First-principles data

hexagonal gallium(III) nitride, substitutional iron impurity at the gallium site paired with a native nitrogen interstitial, charge +2, spin 2, about C1 symmetry, nucleus: N with 1 N at 1.18 Å, 1 Fe at 1.96 Å and 1 Ga at 2.00 Å, part of the defect, 1.96 Å from the atom with the most spin
functional: HSE06
remark: may be spin-contaminated
¹⁴N HFC principal value Aii (lowest in magnitude): -1.30 MHz
¹⁴N principal hyperfine coupling constant (middle by magnitude): 5.61 MHz
largest-magnitude principal value of the ¹⁴N hyperfine tensor: 5.70 MHz
part of the ¹⁴N hyperfine constant a_iso due to core-electron spin polarization: 2.70 MHz

interstitial H defect in the near-interface region of a SiO2/4H-SiC(11-20) stack, on the a-SiO2 side, 2.2 Å from interface 1, bonds to O: 1 at charge +1, 1 at charge -1
functional: HISS
remark: one site in one model; includes a wider rearrangement of the stack; the defect moves or rebonds away from this site; the H stays a proton, with its electrons on the stack's own atoms; its depth differs with its charge; the same calculation in HSE06 missed its lab check
U_eff (q = 0): -1.71 eV

elementary step (CH3)3CNH2* → CH3C(CH2)(CH3)NH2* + H* on I-covered Mo(110) with 5.3 preadsorbed I atoms per nm², cell cross-section 1.12 nm^2
functional: r2SCAN+rVV10//rev-vdW-DF2
remark: the same calculation in rev-vdW-DF2 missed its lab check on clean surfaces' barriers; any barrier to entering the layer is left out
TS energy vs. gas-phase reactant: 0.06 eV

INT2 for Mo–O bond cleavage in MoO2(OH)-OMoO2OH (MoO3 cluster model) by aqueous HF2⁻, 2 further explicit waters, etchant at 1 mol/L, a path on which the metal first binds the new group; at this point: with the bond whole and a new group other than water on the metal
functional: B3LYP-D4/C-PCM
Mo(central)–O(leaving) bond length: 1.887 angstrom

Ga atom dissolved interstitially in amorphous La2O3, in charge state +3, EF = (E_VBM + E_CBM)/2, averaged over the most favourable site per cell
functional: DD-PBE0 on r2SCAN geometries
remark: not checked against measurements; a learned potential made the glass; the glass settled further in some cells; this method may prefer other sites
E_sol vs. isolated Ga atom: -4.97 eV

(101) surface of α-cristobalite SiO2 with 4.9 Q³ silanols/nm², band of the Hf-O stretch of O bonded to Hf and Si (mixed with the Hf-O stretch of OH bonded to Hf; one mode per cell) at the reacting site after the step Hf-O-H* + SiH(NMe2)3 → Hf-O-SiH(NMe2)2* + HNMe2 (earlier: HfCl4 binds at O-H and loses Cl as HCl, then H2O replaces the grafted group's Cl with OH, releasing HCl (three times)), supercell cross-section 1.6 nm²
functional: r2SCAN+rVV10
remark: such values missed their lab check in r2SCAN+rVV10; the product may have lower forms; less sure, as it couples to atoms that were held
ν̃_harm: 562 cm-1
harmonic frequency with H replaced by D: 539 cm-1

shorted capacitor of polar (Pca21) Hf0.5Zr0.5O2 (001) on Ti-ended TiN(111) and under Mo(110), 8 cation planes thick, ordered alloy, rock-salt TiN and bcc Mo strained to fit the film, abrupt single-domain model, polarization counted from cubic fluorite, polarized away from the top interface
functional: HSE06 band edges on the r2SCAN+rVV10 line-up
remark: this method missed its lab check; the film became distorted at an interface
electron barrier Φe at the interface with negative bound polarization charge: 1.91 eV
n-type Schottky barrier with polarisation pointing towards the interface: 0.81 eV
hole SBH at the interface on the tail side of the polarization vector: 3.81 eV
hole Schottky barrier height with polarization pointing toward the interface: 4.92 eV

aqueous oxidation of the Si-B bond of SiH2(OH)-BH3⁻ (a cluster model of boron-doped silicon) by H2O2 with HCl, microsolvated by 3 additional waters, 1 M etchant with its components preassociated, oxidation in a single step
functional: PBE0-D3(BJ)/SMD//B3LYP-D4
remark: this method missed its lab check
Gibbs energy change ΔG for forming the prereaction complex from the separated reactants at 25 °C: -1.7 kJ mol⁻¹
transition-state Gibbs free energy relative to separated reactants, Si-O and B-O formation, Si-B and O-O cleavage and H transfer at 25 °C: 93.4 kJ mol⁻¹
Gibbs energy ΔG of the post-reactive complex relative to the reactants at infinite separation (25 °C): -481.4 kJ mol⁻¹

monoclinic hafnium dioxide, substitutional indium impurity at the hafnium site paired with a substitutional niobium impurity at the hafnium site, net spin moment: 1 μB for charge -1, 2 μB for charge -2, metastable defect configuration for charge -1
functional: DD-r2SCAN
remark: the pair isn't bound at some charges; the host also self-traps holes; such values missed their lab check
vertical emission energy for radiative capture of a hole by the defect in charge state -2: 4.16 eV
vertical photoionization energy for hole emission from charge state -1: 6.05 eV

a single Fe adatom on Si(100)-(2×1), with one H on each dimer atom
functional: rev-vdW-DF2
remark: the same calculation in r2SCAN+rVV10 missed its lab check on metal adatoms; the adatom is metastable, as it's lower once it enters or rearranges the surface; it lies within the top layers, so is no ordinary adatom
Eb of the adatom relative to the free atom (negative = bound): -3.130 eV

[As(C4H3O6)(OH)]- (solvent: water), trigonal pyramidal, singlet, ligand bound by 1 alcohol O and 1 carboxyl O, protonated at alcohol O; ligand, in any protonation state: L-tartrate
functional: B3LYP-D4/C-PCM with no outer waters
As–O (ligand alcohol) bond distance: 1.825 angstrom
length of the bond between As and the carboxyl O of the ligand: 1.911 angstrom
length of the As–O(H) bond: 1.781 angstrom

SiH(CH3)2-OSiH3 (cluster model of a silylated oxide or low-k film) undergoing Si-O bond cleavage by H3PO4 in water, reactants plus 3 explicit H2O, etchant conc. 1 M, direct non-adduct route
functional: ωB97M-V/SMD//B3LYP-D4
remark: this method missed its lab check
Gibbs free energy of activation ΔG‡ at 25 °C for the greatest climb from the reactants or any previously reached minimum: 88.7 kJ mol⁻¹
log10 of the pseudo-first-order Eyring rate constant per bond in s⁻¹ at 25 °C and 1 mol/L etchant: -2.7
log10 of the dilute-limit bimolecular TST rate constant per bond in M⁻¹ s⁻¹ at 25 °C: -2.7

Si2H6* → 2 SiH3* on acac-precovered Ru(0001) (2.5 acac/nm²), 1.59 nm² cell, acac: acetylacetonate
functional: harmonic transition-state theory on r2SCAN+rVV10//rev-vdW-DF2
remark: the same calculation in rev-vdW-DF2 missed its lab check on clean surfaces' barriers; an adsorbate has partly split; an adsorbed state may be short-lived; it may split as it lands
lg(k_fwd/s⁻¹) at 200 °C: 3.5
lg(k_fwd/s⁻¹) at 300 °C: 5.2
lg(k_fwd/s⁻¹) at 400 °C: 6.3

pristine Cu(100), C atom (in CO; bonded to O, and to 4 Cu of the surface) of the adsorbed product of the step CoCp(CO)2 → Co(C5H5)(CO)* + CO*, coverage 0.99 × 10¹⁴ cm⁻²
functional: r2SCAN ΔSCF on r2SCAN+rVV10 geometries
remark: its lab check passed, but had no case like this; the product may have lower forms
C 1s core-level binding energy (CLBE, Fermi-level reference, aligned to one measured peak): 285.50 eV

an antiparallel bilayer of MgCl2 on HfS2 with its upper layer shifted 1/6 of the cell's long diagonal from AbC CbA stacking, sites lettered from the bottom, anions in capitals, strained to a common lattice, AbC AcB is at 1/3
functional: r2SCAN+rVV10
remark: not checked against measurements
total energy relative to the AbC AcB stacking: 35.23 meV per unit cell
interlayer separation measured between the facing planes of atoms: 3.436 angstrom
potential step ΔV (upper minus lower vacuum): 81.5 mV

oxygen interstitial in a-InGaZnO4, site mean
functional: r2SCAN + transition-state theory
remark: a learned potential made the glass; not checked against measurements; it may sooner change its charge at most sites; a lower hop is often missed
log10 of the lowest-barrier hop rate per second, charge 0, O-O bond passing to another pair of O, at 100 °C: 0.7
log10 of the lowest-barrier hop rate per second, charge 0, O-O bond passing to another pair of O, at 250 °C: 4.2
log10 of the lowest-barrier hop rate per second, charge 0, O-O bond passing to another pair of O, at 400 °C: 6.1

substitutional B on the Si site with added H near the Si4O5N2/Si(001) interface, 3.5 Å from interface 1 on the Si side
functional: HSE06
remark: one site in one model; shallow levels aren't counted
equilibrium charge state for any Fermi level position in the Si gap: 0.00 e

a-InGaZnO (In:Ga:Zn = 1:3:6), Zn atom (bonded to 3 O; to 4 O without the defect; 3.00 Å from the defect) at interstitial H (charge -1; as a hydroxyl; nearest metals Zn at 2.5 Å, Ga at 2.5 Å, Zn at 2.5 Å, Ga at 2.7 Å and Zn at 3.0 Å)
functional: r2SCAN
remark: not checked against measurements; a learned potential made the glass; metals trap two of the electrons, and in HSE06 such forms are almost never as stable as charge +1; includes a lasting rearrangement of the glass; without the cell's charged background, about 0.2 eV higher per unit of positive charge; with the core hole its sign may differ
Zn 1s binding energy shift in the initial-state approximation, relative to the Zn mean in the pristine film: 0.44 eV
initial-state ΔBE(Zn 1s) vs. the same atom without the defect: 0.79 eV

bare rutile SnO2(110), ordered monolayer of the thiol C11H22S (R-SH → RS* + H*, R = undec-10-enyl, H* on a surface anion), 4.66 molecules per nm², 2 per cell
functional: optB88-vdW on rev-vdW-DF2 geometries
remark: not checked against measurements; sensitive to the slab's thickness
reaction energy per molecule relative to the uncoated surface and gas-phase molecules (negative = favorable): -2.42 eV

pre-reaction complex of the gas-phase protolysis Rh(OH)2Cl + H2O → Rh(OH)3 + HCl, singlet state
functional: PBE0-D3(BJ)//ωB97X-D3(BJ)
remark: not checked against measurements
ΔH(298 K) relative to separated reactants: -63.0 kJ mol⁻¹

alpha-aluminium oxide in R-3c, substitutional silicon impurity at the aluminum site paired with a substitutional silicon impurity at the aluminum site, charge -1, spin 1/2, about C3 symmetry, nucleus: Al with 6 O at 1.84 to 2.01 Å, 4.37 Å from the atom with the most spin, mean of 3 alike
functional: DD-PBE0 on HSE06 geometries
remark: this charge is never the stable one
²⁷Al CQ: 3.16 MHz
Voronoi spin population of the atom: 0.002 electrons

a-InGaZnO (In:Ga:Zn = 1:1:2), O atom (neighbours Ga at 1.85 Å (which has 4 O), Zn at 1.99 Å (3 O), Zn at 2.07 Å (3 O), Zn at 2.10 Å (4 O); 2.45 Å from the defect) at an O vacancy (charge 0; the missing O was bonded to 1 Ga and 3 Zn; nearest metals Ga at 1.4 Å, Zn at 1.7 Å, Zn at 1.7 Å, Zn at 2.3 Å and Zn at 3.3 Å)
functional: LAK on r2SCAN geometries
remark: such values missed their lab check; a learned potential made the glass
NQCC C_Q for ¹⁷O: -1.85 MHz
quadrupolar asymmetry: 0.27

a-InGaZnO (In:Ga:Zn = 3:2:1), O atom (bonded to 2 In and 1 Ga; 2.89 Å from the defect) at an O vacancy holding one H (charge -1; as H on metal; the missing O was bonded to 2 In and 2 Ga; nearest metals Ga at 1.6 Å, In at 2.1 Å, Ga at 2.2 Å, In at 2.8 Å and Zn at 3.4 Å)
functional: LAK on r2SCAN geometries
remark: such values missed their lab check; a learned potential made the glass; it may ionize in a larger cell; metals trap two of the electrons, and in HSE06 such forms are almost never as stable as charge +1
NQCC C_Q for ¹⁷O: 4.15 MHz

Al–N bond cleavage in AlCl2(H2O)-NH2 (a cluster model of AlN) by HCl in aqueous solution, microsolvated by 3 additional H2O, c(preassociated etchant) = 1 mol/L, entering ligand first adds to the metal center
functional: LC-ωPBE-D3(BJ)/SMD//B3LYP-D4
remark: this method missed its lab check; the change with temperature is unreliable; the metal has fewer neighbors than in many solids, so may react far more easily than its film; the metal may hold too few waters; ωB97M-V's barriers on metals are below measured ones
log10 of the pseudo-first-order Eyring rate constant per bond in s⁻¹ at 80 °C and 1 mol/L preassociated etchant: 0.3

reaction C2H4* → 2 CH2* on Si-terminated PtSi(011) (axes b < a < c) precovered with 15.8 Si per nm², cell cross-section 1.58 nm^2
functional: harmonic transition-state theory on RPBE//rev-vdW-DF2
remark: the surface itself rearranges; the layer rearranges into a higher form than its reference, and a lower one may exist; the barrier may be too high, as the path starts above the reactants' lowest state; the search may have missed a lower arrangement of the layer
lg(k_fwd/s⁻¹) at 200 °C: -10.4
lg(k_fwd/s⁻¹) at 300 °C: -6.1
lg(k_fwd/s⁻¹) at 400 °C: -3.1

HfZrO4 in Pc, Al on Hf's site next to W on Hf's site, polar orthorhombic phase, Hf and Zr in alternate (001) planes, charge -2, spin 3/2, about C1 symmetry, nucleus: Zr with 7 O at 2.04 to 2.24 Å, 3.39 Å from the atom with the most spin
functional: HSE06
remark: hardly checked against measurements for such a metal; the isotropic part is numerically unsure by about 3 MHz; the isotropic part lacks core polarization
isotropic component of the ⁹¹Zr hyperfine tensor: -6.02 MHz

NH2 on hydroxylated SrO-terminated tetragonal SrTiO3(001) with 3.3 μ2-OH (Sr–OH–Sr) and 3.3 lattice OH per nm², undissociated, 0.83 molecules/nm²
functional: rev-vdW-DF2//r2SCAN+rVV10
remark: not checked against measurements; the real surface's reconstruction is left out; the surface is metastable, as it has a lower form
adsorption energy E_ads (negative = exothermic): -0.75 eV

Mg-doped tetragonal (P42/nmc) Hf0.25Zr0.75O2 with Mg on 3.12% of cation sites and compensating vacancies on 1.56% of O sites, 0 GPa, Zr24Hf7MgO63 quasirandom supercell, single configuration
functional: LDA
remark: not checked against measurements
direction-averaged optical permittivity: 5.43

BN (boron nitride) in F-43m, substitutional lanthanum impurity at the boron site, net charge +2 e
functional: PBEsol
remark: from a small supercell, whose images affect the defect strongly
minimum lanthanum–nitrogen separation r_min: 1.89 angstrom
k_stretch(La–N) for the nearest N: 25.8 eV/Å²
lanthanum–nitrogen separation for the 2nd through 4th closest neighboring nitrogen atoms: 2.04 angstrom
La–N stretching force constant for the 2nd to 4th nearest N atoms: 20.2 eV/Å²

C diffusion along the coincidence interface between Ru (0001) and the Ti-terminated (111) face of TiN, domain-matched at 16:13 surface unit cells, 13.9° twist, TiN carrying strains of 0.3% and 0.3%
functional: PBEsol
remark: the same calculation in r2SCAN missed its lab check; an idealized interface
energy of substitutional C relative to the lowest-energy C configuration there: 1.86 eV
interstitial carbon energy relative to the most stable carbon state there: 0.00 eV

beta-gallia, substitutional lithium impurity at the gallium site paired with a substitutional sulfur impurity at the oxygen site, charge -2, on the O site with 3 Ga at 1.84 to 1.94 Å and the Ga site with 4 O at 1.84 to 1.87 Å, atom: Ga with 5 O at 1.95 to 2.13 Å and 1 S at 2.24 Å, 2.2 Å from the defect
functional: PBEsol ΔSCF on r2SCAN geometries
remark: such values missed their lab check, which had only other elements
Ga 2p core-level shift relative to the same site in the perfect crystal: -0.74 eV
Ga 2p BE shift referenced to the mean over Ga sites in the pristine host: -0.81 eV

rhombohedral LaAlO3 in R-3c, Hf on Al's site next to N on O's site, charge +2, C1 symmetry
functional: PBEsol at r2SCAN's lattice
N–O bond length at the defect: 1.510 angstrom